First-principles data

zinc-blende gallium(III) arsenide (F-43m, #216), V<sub>Ga</sub>-Se<sub>As</sub> complex, charge 0, spin 1, about Cs symmetry, nucleus: Se with 3 Ga at 2.47 to 2.48 Å, part of the defect, 3.89 Å from the atom with the most spin by r2SCAN on HSE06 geometries (remark: the ground state is unsure) → net unpaired spin inside the atomic Voronoi polyhedron 0.018 electrons
m-hafnium dioxide, Zr<sub>Hf</sub>-W<sub>Hf</sub> complex, charge 0, spin 1, about C1 symmetry, nucleus: Zr with 7 O at 2.04 to 2.27 Å, part of the defect, 3.91 Å from the atom with the most spin by r2SCAN on HSE06 geometries → net unpaired spin inside the atomic Voronoi polyhedron 0.019 electrons
elemental silicon-I, Cr<sub>i</sub>-Au<sub>Si</sub> complex, charge 0, spin 3/2, about C3v symmetry, nucleus: Au with 4 Si at 2.32 to 2.50 Å and 1 Cr at 2.61 Å, part of the defect, 2.61 Å from the atom with the most spin by DD-PBE0 on HSE06 geometries (remark: may be spin-contaminated; sensitive to the k-mesh) → net unpaired spin inside the atomic Voronoi polyhedron -0.164 electrons
alpha-aluminium oxide, Ni<sub>Al</sub>, charge -2, spin 1/2, about C1 symmetry, nucleus: Ni with 4 O at 1.97 to 2.24 Å, part of the defect and with the most spin by PBEsol on HSE06 geometries → net unpaired spin inside the atomic Voronoi polyhedron 0.900 electrons
diamond-cubic germanium (Fd-3m, #227), N<sub>Ge</sub>-C<sub>Ge</sub> complex, at the measured lattice, charge 0, spin 1/2, about C3v symmetry, nucleus: Ge with 4 Ge at 2.45 Å, 5.78 Å from the atom with the most spin, mean of 3 alike by PBEsol on HSE06 geometries → net unpaired spin inside the atomic Voronoi polyhedron 0.012 electrons
zinc-blende GaP (F-43m), O on P's site next to Te on P's site, charge +1, spin 1/2, about C1 symmetry, nucleus: Ga with 3 P at 2.36 to 2.37 Å, with the most spin by DD-PBE0 on HSE06 geometries (remark: this charge is never the stable one) → net unpaired spin inside the atomic Voronoi polyhedron 0.351 electrons
hexagonal La2O3 (P-3m1), Y on La's site next to Y on La's site, charge +1, spin 1/2, about Cs symmetry, nucleus: La with 7 O at 2.37 to 2.71 Å, 4.34 Å from the atom with the most spin by r2SCAN on HSE06 geometries → net unpaired spin inside the atomic Voronoi polyhedron 0.002 electrons
zircon-type hafnium orthosilicate, Sb<sub>Hf</sub>, charge -2, spin 1/2, about D2d symmetry, nucleus: Si with 4 O at 1.61 to 1.65 Å, 3.03 Å from the atom with the most spin, mean of 2 alike by DD-PBE0 on HSE06 geometries (remark: this charge is never the stable one) → net unpaired spin inside the atomic Voronoi polyhedron 0.011 electrons